Computed values

- Ti2RhC (R-3m), neutral C vacancy, 28-atom cell, from the pure elements: r2SCAN+SOC (remark: doubtful: it includes the strain energy of another functional's geometry) energy of formation 2.52 eV
- BaCuAs (P6_3/mmc), V_Ba^{0}, pure-element reservoirs, 24-atom supercell: hybrid DFT (HSE06) (remark: doubtful: it includes the strain energy of another functional's geometry) energy of formation 4.10 eV
- Ti2Ir2NiCuGa2 (P-4m2), Ir_Cu^{0}, pure-element reservoirs, 32-atom supercell: vdW-DF-cx (remark: doubtful: it includes the strain energy of another functional's geometry) energy of formation -1.25 eV
- Zr5AgSn3 (P63/mcm), neutral Zr vacancy (14-fold site), 36-atom cell, from the pure elements: hybrid DFT (HSE06) (remark: doubtful: it includes the strain energy of another functional's geometry) energy of formation 2.77 eV
- Ga7AlSe5S3 (P3m1), neutral S-on-Se antisite (site 5 of 5), 48-atom cell, from the pure elements: PBEsol+D3(BJ) (remark: doubtful: it includes the strain energy of another functional's geometry) energy of formation -0.43 eV
- In2Ga5AlP8 (P3m1), In_Ga^{0} (site 3 of 5), pure-element reservoirs, 48-atom supercell: r2SCAN+D3(BJ)-ATM energy of formation 0.32 eV
- Hf2V3Co (R-3m), B_i^{0}, pure-element reservoirs, 24-atom supercell: DFT (LDA) (remark: doubtful: it includes the strain energy of another functional's geometry) energy of formation -0.10 eV
- Sr2Cu4AsSb3 (P-4m2), V_Sr^{0}, pure-element reservoirs, 30-atom supercell: DFT (r2SCAN) energy of formation 3.60 eV
- LaAuAs (P3m1), C_i^{0}, pure-element reservoirs, 27-atom supercell: vdW-DF-C09 (remark: doubtful: it includes the strain energy of another functional's geometry) energy of formation 2.18 eV
- CaMo2Ge2C (P4/mmm), neutral Mo vacancy, 24-atom cell, from the pure elements: hybrid DFT (HSE06) (remark: doubtful: it includes the strain energy of another functional's geometry) energy of formation 3.45 eV
- LaFe2Si (R3m), neutral Si vacancy, 32-atom cell, from the pure elements: r2SCAN+rVV10 energy of formation 3.44 eV
- Mo3Ru (Pm-3n), V_Mo^{0}, 32-atom simulation cell, Ru-rich chemical potentials: TM (remark: doubtful: it includes the strain energy of another functional's geometry) energy of formation 2.90 eV
- ZrCo4P2 (P42/mnm), neutral P vacancy, 28-atom cell, from the pure elements: DFT-PBEsol energy of formation 4.18 eV
- C14 MgIr2, V_Ir^{0} (12-fold site), 36-atom simulation cell, Ir-rich chemical potentials: optPBE-vdW (remark: doubtful: it includes the strain energy of another functional's geometry) energy of formation 0.69 eV
- Ti4Pt4GeSi3 (R3m), V_Ti^{0} (site 4 of 4), pure-element reservoirs, 36-atom supercell: SevenNet-0+D3(BJ) (machine-learned potential) energy of formation 2.19 eV
- Cs2MoBr6 (Fm-3m), V_Br^{0}, pure-element reservoirs, 36-atom supercell: DFT (r2SCAN) energy of formation 1.26 eV
- Y3PtAuAgIn3 (P3), H_i^{0}, pure-element reservoirs, 27-atom supercell: DFT-PBEsol energy of formation -0.46 eV
- MgY2SiO6 (R-3), V_Mg^{0}, pure-element reservoirs, 40-atom supercell: DFT-PBEsol energy of formation 8.16 eV
- Ni2AuSn2 (P3m1), Ni_Au^{0}, pure-element reservoirs, 30-atom supercell: r2SCAN+rVV10 energy of formation 0.11 eV
- Cs2Sr2PAs (P4mm), neutral P-on-As antisite, 24-atom cell, from the pure elements: hybrid DFT (HSE06) (remark: doubtful: it includes the strain energy of another functional's geometry) energy of formation 0.30 eV
- CaAl2As2 (R-3m), As_Al^{0}, pure-element reservoirs, 65-atom supercell: hybrid DFT (HSE06) (remark: doubtful: it includes the strain energy of another functional's geometry) energy of formation 2.13 eV
- Ti2WMoTe8 (Pmm2), neutral Te vacancy (next to 1 Mo and 2 Ti), 24-atom cell, from the pure elements: rVV10 energy of formation 1.39 eV
- Hf2RhNiCu2Al2 (P-4m2), Hf_Rh^{0}, pure-element reservoirs, 32-atom supercell: PET-OMat-S (machine-learned potential) energy of formation 3.50 eV
- NaGeBiTe3 (P3m1), neutral Bi vacancy, 24-atom cell, from the pure elements: DFT (LDA) (remark: doubtful: it includes the strain energy of another functional's geometry) energy of formation 2.61 eV